r²SCAN predicts that Al4Ga3Mo2 [#12] has an unscreened intraband plasma energy of 3.00 eV, a smallest eigenvalue of the unscreened plasma frequency tensor of 2.83 eV, a position of the lowest plasmon resonance of 17.67 eV, an α_s (opaque sample) of 50 %, a visible light transmittance of a 10 nm film of 20 % and a width of the hyperbolic frequency range of 0.00 eV.

r²SCAN gives InPd3Mg2 [#164] an optical dielectric constant (real part, 633 nm) of -8.3 and a dielectric loss factor ε″ at 633 nm wavelength of 5.2.